Simulation summary

| compound | space group | functional | bulk modulus [GPa] |
|---|---|---|---|
| Zr6MnBi2 | P-62m, No. 189 | DFT-r2SCAN | 99 |
| NiRu2Os7Cu6Zn2H2 | P3m1, No. 156 | DFT-r2SCAN | 232 |
| ZnBe2O3 | Cmc2_1, No. 36 | r2SCAN+rVV10 | 200 |
| CaCdMn11Al7Si11O44(AsO4) | P1, No. 1 | r2SCAN+U | 170 |
| Na2CuAl4Si2 | I4/mmm, No. 139 | DFT-r2SCAN | 54 |
| Rb3GdSc2O6 | I-42d, No. 122 | DFT-r2SCAN | 44 |
| BiNbO5 | P2_1/c, No. 14 | DFT-r2SCAN | 110 |
| NiPt3Si4 | P21/m | DFT-r2SCAN | 189 |
| CuPN2 | I-42d | DFT-r2SCAN | 222 |
| Pt2PbSb | Pmmn, No. 59 | DFT-r2SCAN | 119 |
| Tl2Ho5In(AsO4)8 | Pmm2, No. 25 | r2SCAN+rVV10 | 147 |
| Ti7Ta2O7N2 | Amm2, No. 38 | DFT-r2SCAN | 244 |